compound & space group & system & functional & remark & density of states within about 0.2 eV of the Fermi level [states/eV per atom] \\
\hline
orthorhombic CuGeO$_{2}$ & Cmc2$_{1}$, No. 36 & - & DFT (PBEsol) & doubtful: it relaxed to a cell whose proportions differ from the given one's by over 8% & 0.313 \\
Co4GeTi & P-6m2 & at 10 GPa & r2SCAN meta-GGA & - & 0.844 \\